Computed values

AgBiSb₂Te₄ (I4/mmm) by r2SCAN (remark: doubtful: the cell and its end members may not have kept one structure) -> enthalpy of mixing ΔH_mix from the I4/mmm end members AgSb₃Te₄ and AgBi₃Te₄ -0.804 meV per atom